Relaxed structures from a DFT study of Fe on Ga's site at the Ga core of the 90° Shockley partial in GaSb (F-43m)

They can include metastable forms and reference structures, such as a clean host or a free molecule. Learned potentials proposed many of the starting structures, and made any amorphous part.

The defect in the dipole's cell (FeGa287Sb288, net moment 3 μB), relaxed in r2SCAN:
576
Lattice="21.2393 -21.3152 0.0118 23.7565 21.3152 -0.032 0 0 17.3492" pbc="T T T"
Sb 16.979 -14.636 0.007
Ga 19.49 -13.749 0.009
Sb 11.882 -11.099 0.019
Sb 19.447 -11.086 0.008
Ga 21.957 -10.206 0.005
Sb 29.427 -7.564 -0.002
Sb 21.983 -7.546 0.009
Ga 24.491 -6.658 0.004
Ga 31.918 -6.7 0.019
Ga 9.306 -6.624 0.015
Ga 16.976 -6.638 -0.001
Sb 9.227 -3.961 0.018
Sb 24.605 -3.996 0.005
Sb 31.964 -4.049 0.018
Ga 4.163 -3.099 0.01
Ga 19.64 -3.103 0.001
Ga 27.115 -3.098 -0.003
Sb 19.974 -0.454 -0.007
Sb 3.851 -0.437 0.037
Ga 1.286 0.452 -0.002
Sb 8.3 3.112 -0.004
Sb 22.843 3.102 0.001
Sb 38.356 3.064 0.002
Sb 15.515 3.243 0.009
Ga 25.369 4.009 -0.001
Ga 40.854 4.019 -0.016
Ga 17.99 4.061 0.014
Sb 33.097 6.602 0.022
Sb 18.068 6.693 0.013
Sb 25.495 6.666 0
Ga 28.017 7.546 0.002
Ga 35.629 7.521 -0.008
Ga 13.135 7.571 -0.013
Ga 20.55 7.569 0.003
Sb 13.128 10.195 -0.009
Sb 20.577 10.216 0.004
Sb 28.061 10.21 -0.002
Ga 15.612 11.054 0.03
Ga 23.063 11.113 -0.007
Ga 30.579 11.095 0.01
Sb 23.029 13.769 -0.012
Sb 30.558 13.765 -0.006
Ga 18.057 14.578 -0.014
Ga 25.522 14.661 -0.015
Sb 25.422 17.32 -0.025
Ga 20.407 18.185 -0.02
Ga 8.672 0.444 0.105
Ga 33.072 3.909 0.069
Sb 15.585 13.689 0.07
Ga 34.465 -3.259 0.189
Ga 14.936 0.686 0.367
Sb 34.985 -0.68 0.694
Ga 12.67 0.665 1.41
Sb 37.626 -0.653 1.915
Sb 13.241 -3.878 2.025
Sb 11.88 3.165 2.039
Ga 13.179 -6.561 2.104
Sb 31.095 -0.497 2.124
Sb 23.71 -0.444 2.15
Ga 26.264 0.46 2.094
Ga 42.537 0.474 2.12
Ga 7.039 4.059 2.115
Ga 14.29 4.152 2.145
Ga 9.418 7.601 2.108
Sb 21.66 17.293 2.145
Ga 24.13 18.199 2.139
Sb 23.808 20.86 2.125
Sb 18.4 -18.191 2.17
Ga 20.892 -17.294 2.17
Sb 20.761 -14.641 2.171
Sb 28.194 -14.619 2.151
Ga 15.661 -13.793 2.176
Ga 23.256 -13.757 2.165
Sb 15.652 -11.104 2.168
Sb 23.205 -11.101 2.169
Sb 30.627 -11.089 2.152
Ga 33.126 -10.279 2.166
Ga 10.623 -10.167 2.192
Ga 18.177 -10.204 2.179
Ga 25.696 -10.21 2.167
Sb 33.113 -7.654 2.17
Sb 25.715 -7.556 2.171
Sb 10.638 -7.47 2.178
Sb 18.208 -7.531 2.185
Ga 20.737 -6.656 2.179
Ga 28.207 -6.673 2.164
Sb 5.461 -3.971 2.191
Sb 20.856 -3.992 2.184
Sb 28.297 -4.016 2.166
Ga 38.005 -3.267 2.167
Ga 30.792 -3.155 2.189
Ga 23.384 -3.095 2.17
Ga 7.968 -3.025 2.222
Ga 15.863 -3.046 2.152
Ga 18.901 0.447 2.213
Ga 5.088 0.457 2.233
Sb 4.606 3.1 2.162
Sb 19.147 3.103 2.181
Sb 26.629 3.105 2.154
Ga 36.938 3.859 2.165
Ga 21.641 4.001 2.176
Ga 29.201 3.966 2.161
Sb 29.293 6.641 2.162
Sb 36.888 6.568 2.154
Sb 21.762 6.657 2.171
Sb 14.355 6.762 2.177
Ga 31.839 7.502 2.204
Ga 16.848 7.566 2.181
Ga 24.259 7.562 2.169
Sb 16.857 10.198 2.193
Sb 24.304 10.222 2.166
Sb 31.868 10.197 2.176
Ga 19.332 11.092 2.173
Ga 26.808 11.115 2.164
Sb 19.294 13.738 2.169
Sb 26.789 13.778 2.158
Ga 21.768 14.64 2.158
Ga 29.297 14.68 2.164
Ga 35.588 -6.811 2.279
Sb 16.414 -0.431 2.252
Sb 34.288 3.009 2.291
Sb 35.561 -4.18 2.378
Sb 7.668 -0.362 2.398
Ga 33.544 0.444 2.61
Sb 12.691 -0.388 3.905
Ga 12.085 -2.981 4.237
Sb 41.245 -0.46 4.229
Ga 29.858 0.447 4.245
Ga 38.666 0.453 4.194
Ga 10.677 4.116 4.229
Sb 22.134 -18.203 4.342
Ga 24.609 -17.303 4.341
Sb 24.485 -14.655 4.339
Sb 16.976 -14.648 4.339
Ga 19.49 -13.759 4.339
Ga 26.962 -13.766 4.334
Sb 19.449 -11.097 4.341
Sb 26.908 -11.12 4.336
Ga 14.397 -10.165 4.332
Ga 21.959 -10.214 4.339
Ga 29.387 -10.246 4.325
Sb 21.986 -7.554 4.342
Sb 29.379 -7.615 4.334
Sb 14.414 -7.474 4.31
Ga 31.879 -6.845 4.337
Ga 24.49 -6.66 4.338
Sb 31.878 -4.229 4.333
Sb 24.6 -4.002 4.336
Ga 4.115 -3.119 4.343
Ga 27.105 -3.108 4.332
Sb 3.753 -0.461 4.328
Sb 27.366 -0.453 4.309
Ga 1.249 0.459 4.315
Sb 15.439 3.103 4.286
Sb 22.866 3.104 4.339
Sb 38.327 3.097 4.316
Sb 8.21 3.233 4.316
Ga 17.923 3.986 4.343
Ga 25.39 4.006 4.328
Ga 40.853 4.006 4.301
Sb 18.036 6.64 4.347
Sb 10.658 6.743 4.258
Sb 25.513 6.67 4.33
Ga 20.523 7.533 4.338
Ga 35.63 7.503 4.333
Ga 13.13 7.606 4.341
Ga 28.036 7.56 4.327
Sb 13.12 10.228 4.345
Sb 20.56 10.185 4.336
Sb 28.087 10.233 4.326
Ga 23.045 11.092 4.334
Ga 30.611 11.141 4.335
Sb 23.011 13.749 4.328
Sb 30.622 13.83 4.324
Ga 18.056 14.6 4.347
Ga 25.501 14.64 4.322
Sb 25.387 17.296 4.312
Ga 20.415 18.202 4.309
Sb 11.884 -11.112 4.352
Ga 16.959 -6.61 4.358
Ga 9.39 -6.503 4.353
Sb 39.221 -4.068 4.36
Sb 17.048 -3.938 4.371
Sb 9.417 -3.792 4.351
Ga 19.62 -3.087 4.356
Sb 19.989 -0.441 4.432
Ga 15.169 0.431 4.407
Ga 22.535 0.453 4.366
Sb 30.428 3.062 4.359
Sb 33.091 6.59 4.405
Ga 15.621 11.037 4.37
Sb 15.605 13.663 4.409
Ga 34.288 -3.285 4.543
Ga 33.054 3.895 4.466
Ga 8.794 0.664 4.653
Sb 33.797 -0.692 5.068
Ga 11.064 0.653 5.675
Sb 31.144 -0.668 6.264
Sb 37.674 -0.501 6.428
Ga 42.495 0.457 6.412
Sb 11.82 3.137 6.373
Ga 9.428 7.581 6.444
Sb 23.8 20.867 6.449
Sb 18.368 -18.203 6.509
Ga 20.867 -17.306 6.512
Sb 20.745 -14.65 6.514
Sb 28.192 -14.613 6.517
Ga 23.242 -13.767 6.512
Ga 15.71 -13.743 6.51
Sb 15.677 -11.072 6.499
Sb 23.192 -11.111 6.513
Sb 30.631 -11.098 6.49
Ga 10.624 -10.175 6.519
Ga 18.199 -10.194 6.511
Ga 25.683 -10.222 6.506
Ga 33.118 -10.247 6.524
Sb 25.696 -7.572 6.51
Sb 33.109 -7.621 6.533
Sb 10.636 -7.48 6.517
Sb 18.228 -7.531 6.512
Ga 20.752 -6.655 6.513
Ga 28.189 -6.71 6.508
Ga 13.17 -6.558 6.497
Sb 28.248 -4.066 6.508
Sb 5.429 -4.009 6.5
Sb 20.871 -3.997 6.514
Sb 13.218 -3.867 6.491
Ga 30.738 -3.269 6.482
Ga 37.965 -3.167 6.508
Ga 7.922 -3.054 6.491
Ga 23.398 -3.101 6.511
Sb 23.729 -0.451 6.534
Ga 4.854 0.452 6.529
Ga 26.241 0.477 6.504
Sb 4.598 3.113 6.499
Sb 19.124 3.092 6.514
Sb 26.609 3.119 6.509
Ga 14.304 4.006 6.468
Ga 21.633 3.987 6.504
Ga 29.161 4.003 6.499
Ga 37.046 3.988 6.523
Ga 7.043 4.067 6.509
Sb 21.755 6.648 6.506
Sb 14.329 6.655 6.487
Sb 29.277 6.666 6.506
Sb 36.955 6.655 6.499
Ga 16.815 7.526 6.515
Ga 24.257 7.545 6.499
Ga 31.816 7.54 6.54
Sb 16.842 10.168 6.536
Sb 24.299 10.205 6.499
Sb 31.859 10.221 6.512
Ga 19.324 11.058 6.505
Ga 26.804 11.093 6.495
Sb 19.298 13.704 6.5
Sb 26.774 13.755 6.489
Ga 21.762 14.642 6.494
Ga 29.28 14.648 6.485
Sb 21.656 17.3 6.484
Ga 24.127 18.205 6.48
Ga 35.597 -6.799 6.582
Sb 35.569 -4.168 6.649
Ga 15.81 -3.009 6.563
Sb 7.33 -0.438 6.562
Ga 18.677 0.451 6.591
Sb 34.523 3.062 6.634
Sb 16.082 -0.35 6.746
Ga 35.243 0.491 6.941
Sb 11.043 -0.426 8.158
Ga 30.128 0.451 8.547
Ga 11.71 -3.008 8.556
Sb 27.541 -0.456 8.602
Sb 41.394 -0.465 8.622
Ga 38.909 0.436 8.552
Sb 8.272 3.103 8.641
Sb 30.469 3.092 8.638
Ga 10.684 4.095 8.552
Sb 10.648 6.719 8.61
Ga 13.132 7.56 8.65
Sb 25.406 17.31 8.648
Sb 22.13 -18.207 8.682
Ga 24.607 -17.309 8.68
Sb 24.496 -14.653 8.68
Sb 16.979 -14.637 8.684
Ga 19.489 -13.749 8.687
Ga 26.965 -13.726 8.68
Sb 11.883 -11.101 8.692
Sb 19.447 -11.087 8.686
Sb 26.925 -11.083 8.678
Ga 14.405 -10.19 8.672
Ga 21.957 -10.206 8.683
Ga 29.417 -10.214 8.664
Sb 29.428 -7.567 8.676
Sb 14.44 -7.509 8.65
Sb 21.983 -7.546 8.687
Ga 24.491 -6.658 8.683
Ga 31.918 -6.7 8.694
Ga 9.303 -6.634 8.683
Ga 16.978 -6.639 8.685
Sb 39.21 -4.099 8.654
Sb 9.213 -3.971 8.674
Sb 17.089 -3.976 8.689
Sb 24.605 -3.996 8.684
Sb 31.965 -4.049 8.692
Ga 4.144 -3.11 8.68
Ga 19.641 -3.104 8.688
Ga 27.115 -3.097 8.674
Sb 3.767 -0.454 8.741
Sb 19.962 -0.454 8.715
Ga 1.229 0.449 8.693
Ga 8.582 0.425 8.695
Ga 22.487 0.454 8.682
Sb 22.84 3.1 8.682
Sb 38.356 3.063 8.678
Sb 15.517 3.234 8.677
Ga 33.073 3.908 8.743
Ga 25.367 4.007 8.678
Ga 40.853 4.018 8.662
Ga 17.993 4.055 8.681
Sb 33.098 6.601 8.696
Sb 18.063 6.688 8.684
Sb 25.493 6.664 8.676
Ga 28.016 7.543 8.678
Ga 35.63 7.519 8.666
Ga 20.547 7.564 8.675
Sb 13.125 10.187 8.66
Sb 20.572 10.21 8.678
Sb 28.059 10.206 8.672
Ga 15.609 11.049 8.703
Ga 23.058 11.106 8.667
Ga 30.578 11.09 8.684
Sb 15.584 13.685 8.744
Sb 23.021 13.762 8.663
Sb 30.553 13.759 8.664
Ga 18.055 14.576 8.66
Ga 25.513 14.652 8.658
Ga 20.406 18.184 8.656
Ga 34.466 -3.259 8.863
Ga 14.93 0.676 8.994
Sb 34.988 -0.68 9.368
Ga 12.626 0.679 9.933
Sb 37.627 -0.655 10.591
Sb 13.202 -3.841 10.705
Sb 11.889 3.168 10.685
Sb 20.76 -14.642 10.85
Sb 28.203 -14.637 10.83
Ga 23.253 -13.757 10.846
Sb 15.652 -11.105 10.848
Sb 23.205 -11.102 10.847
Sb 30.633 -11.11 10.828
Ga 33.128 -10.285 10.838
Ga 25.696 -10.208 10.85
Sb 33.114 -7.659 10.842
Sb 25.716 -7.555 10.849
Sb 10.634 -7.475 10.848
Ga 28.209 -6.674 10.84
Ga 13.166 -6.536 10.78
Sb 28.3 -4.017 10.841
Ga 38.005 -3.27 10.842
Ga 23.384 -3.096 10.849
Ga 15.828 -3.034 10.833
Sb 31.099 -0.497 10.798
Sb 23.713 -0.445 10.837
Ga 26.266 0.46 10.774
Ga 42.525 0.472 10.811
Sb 4.616 3.102 10.836
Sb 26.629 3.105 10.832
Ga 36.938 3.859 10.84
Ga 7.064 4.036 10.797
Ga 29.201 3.966 10.837
Ga 14.296 4.16 10.807
Sb 29.292 6.64 10.837
Sb 36.887 6.568 10.829
Sb 21.752 6.652 10.847
Sb 14.352 6.768 10.845
Ga 9.432 7.574 10.789
Ga 24.251 7.556 10.844
Sb 24.298 10.216 10.84
Ga 19.331 11.09 10.847
Ga 26.803 11.108 10.838
Sb 19.292 13.736 10.845
Sb 26.781 13.769 10.831
Ga 21.766 14.637 10.834
Ga 29.288 14.666 10.834
Sb 21.658 17.29 10.823
Ga 24.127 18.195 10.818
Sb 23.791 20.855 10.828
Sb 18.397 -18.192 10.85
Ga 20.888 -17.294 10.852
Ga 15.66 -13.794 10.853
Ga 10.623 -10.17 10.863
Ga 18.177 -10.206 10.857
Sb 18.209 -7.532 10.867
Ga 20.738 -6.657 10.858
Sb 5.444 -3.987 10.857
Sb 20.856 -3.994 10.868
Ga 30.795 -3.155 10.864
Ga 7.953 -3.065 10.879
Ga 18.815 0.448 10.916
Ga 5.057 0.456 10.894
Sb 19.124 3.099 10.861
Ga 21.626 3.995 10.854
Ga 31.838 7.501 10.879
Ga 16.847 7.565 10.853
Sb 16.855 10.197 10.866
Sb 31.867 10.195 10.85
Ga 35.588 -6.813 10.953
Sb 7.639 -0.404 10.999
Sb 16.292 -0.407 10.979
Sb 34.288 3.009 10.966
Sb 35.561 -4.182 11.052
Ga 33.547 0.444 11.284
Sb 12.363 -0.299 12.474
Ga 11.997 -2.94 12.909
Sb 41.235 -0.463 12.915
Ga 29.866 0.447 12.918
Ga 38.659 0.453 12.874
Ga 10.747 4.075 12.932
Sb 10.678 6.712 12.942
Sb 22.144 -18.204 13.018
Ga 24.621 -17.306 13.017
Sb 16.975 -14.65 13.015
Sb 24.493 -14.658 13.014
Ga 19.488 -13.761 13.016
Ga 26.974 -13.777 13.012
Sb 11.881 -11.11 13.027
Sb 19.449 -11.1 13.017
Sb 26.914 -11.13 13.012
Ga 29.393 -10.254 12.998
Ga 14.392 -10.156 13.005
Ga 21.959 -10.216 13.015
Sb 21.988 -7.557 13.017
Sb 29.382 -7.622 13.007
Sb 14.405 -7.461 12.982
Ga 31.881 -6.848 13.011
Ga 24.491 -6.66 13.014
Ga 16.952 -6.602 13.032
Ga 9.376 -6.533 13.024
Sb 31.88 -4.232 13.007
Sb 39.22 -4.069 13.036
Sb 24.604 -4.003 13.011
Sb 17.028 -3.929 13.046
Sb 9.383 -3.832 13.017
Ga 4.127 -3.124 13.021
Ga 19.604 -3.085 13.031
Ga 27.109 -3.108 13.006
Sb 3.786 -0.464 13.019
Sb 27.376 -0.454 12.982
Ga 1.271 0.459 13
Ga 22.513 0.453 13.04
Sb 15.399 3.127 12.975
Sb 22.856 3.102 13.015
Sb 30.431 3.062 13.033
Sb 38.325 3.096 12.992
Sb 8.284 3.185 12.974
Ga 17.901 3.984 13.023
Ga 25.384 4.003 13.003
Ga 40.85 4.005 12.978
Sb 18.025 6.64 13.024
Sb 25.508 6.667 13.005
Ga 20.515 7.531 13.013
Ga 35.629 7.506 13.008
Ga 13.136 7.606 13.019
Ga 28.032 7.556 13.002
Sb 13.121 10.228 13.019
Sb 20.558 10.184 13.011
Sb 28.082 10.228 13.001
Ga 15.622 11.036 13.045
Ga 23.044 11.092 13.01
Ga 30.604 11.131 13.009
Sb 23.013 13.749 13.004
Sb 30.61 13.817 12.997
Ga 18.056 14.599 13.023
Ga 25.504 14.64 12.998
Sb 25.394 17.297 12.988
Ga 20.414 18.201 12.986
Sb 19.955 -0.437 13.11
Ga 14.928 0.483 13.094
Ga 8.941 0.595 13.13
Ga 33.055 3.896 13.141
Sb 33.091 6.591 13.08
Sb 15.605 13.662 13.084
Ga 34.289 -3.287 13.218
Sb 33.798 -0.694 13.741
Fe 11.074 0.614 14.503
Sb 31.147 -0.669 14.938
Sb 37.667 -0.503 15.105
Ga 42.502 0.458 15.088
Sb 11.831 3.07 15.104
Ga 9.444 7.571 15.119
Sb 23.813 20.868 15.127
Sb 18.371 -18.202 15.183
Ga 20.871 -17.307 15.184
Sb 20.747 -14.651 15.188
Sb 28.215 -14.645 15.181
Ga 23.245 -13.77 15.185
Ga 15.707 -13.741 15.182
Sb 15.675 -11.07 15.168
Sb 23.194 -11.113 15.186
Sb 30.636 -11.106 15.162
Ga 10.622 -10.173 15.196
Ga 18.197 -10.194 15.182
Ga 25.685 -10.224 15.176
Ga 33.12 -10.249 15.2
Sb 25.698 -7.574 15.183
Sb 33.11 -7.623 15.208
Sb 10.631 -7.478 15.194
Sb 18.227 -7.532 15.18
Ga 20.751 -6.657 15.183
Ga 28.19 -6.711 15.178
Ga 13.157 -6.534 15.163
Sb 28.25 -4.068 15.181
Sb 5.45 -3.991 15.182
Sb 20.87 -3.999 15.18
Sb 13.18 -3.838 15.155
Ga 30.74 -3.27 15.156
Ga 37.964 -3.167 15.184
Ga 7.956 -3.052 15.174
Ga 23.397 -3.102 15.181
Ga 15.774 -2.992 15.229
Sb 23.736 -0.453 15.193
Sb 7.537 -0.401 15.218
Ga 4.995 0.457 15.169
Ga 26.246 0.477 15.171
Sb 4.629 3.108 15.165
Sb 19.107 3.091 15.191
Sb 26.61 3.119 15.181
Ga 7.09 4.023 15.179
Ga 14.271 4.027 15.167
Ga 21.621 3.986 15.178
Ga 29.162 4.003 15.172
Ga 37.044 3.989 15.199
Sb 21.751 6.649 15.18
Sb 14.331 6.671 15.173
Sb 29.277 6.666 15.18
Sb 36.953 6.657 15.175
Ga 16.816 7.532 15.195
Ga 24.255 7.547 15.174
Ga 31.815 7.541 15.215
Sb 16.845 10.173 15.212
Sb 24.301 10.209 15.174
Sb 31.858 10.221 15.188
Ga 19.327 11.062 15.18
Ga 26.807 11.099 15.171
Sb 19.302 13.708 15.176
Sb 26.784 13.764 15.164
Ga 21.766 14.645 15.17
Ga 29.292 14.66 15.163
Sb 21.662 17.303 15.16
Ga 24.135 18.206 15.156
Ga 35.597 -6.8 15.257
Sb 35.568 -4.17 15.324
Ga 18.61 0.455 15.252
Sb 34.522 3.063 15.31
Sb 15.982 -0.327 15.4
Ga 35.239 0.491 15.618
Sb 11.127 -0.418 16.949
Ga 38.907 0.437 17.224
Ga 30.128 0.45 17.22
Ga 10.712 4.115 17.239
Sb 22.141 -18.208 17.348
Ga 24.619 -17.315 17.345
Sb 24.503 -14.657 17.348
Ga 26.973 -13.735 17.335
Sb 26.928 -11.089 17.343
Ga 14.404 -10.188 17.339
Ga 29.416 -10.21 17.33
Sb 14.438 -7.508 17.309
Sb 39.211 -4.097 17.328
Sb 17.088 -3.975 17.338
Ga 11.725 -3.005 17.275
Sb 27.54 -0.456 17.273
Sb 41.391 -0.465 17.292
Ga 22.496 0.456 17.331
Sb 30.469 3.091 17.312
Sb 10.652 6.734 17.3
